DFT results

clean cobalt (0001) surface, reaction CoCp(CO)2 → Co(C5H5)(CO)* + CO* (CoCp(CO)2 = dicarbonyl(cyclopentadienyl)cobalt) at a full inhibitor layer of aniline (bound by aniline → C6H6N* + ½ H2; 2.0 per nm²), less one molecule per cell,, 1.47 nm² supercell, gas pressure 10 Pa by transition-state theory on r²SCAN+rVV10 (remark: not checked against measurements; from a constrained structure, not a true saddle; with estimated vibrations) -> log10 of the site-normalised net rate (s⁻¹) at 150 °C, parallel reactions not considered 4.3, log10 of the site-normalised net rate (s⁻¹) at 250 °C, parallel reactions not considered 4.2, log10 of the site-normalised net rate (s⁻¹) at 350 °C, parallel reactions not considered 4.2